- Bi₂In₂Se₅ in P3m1, No. 156, temperature: 300, grain: 20: r2SCAN+rVV10 c-axis κ_lat at 300 K from first-principles Boltzmann transport (r²SCAN) 0.53 W/m·K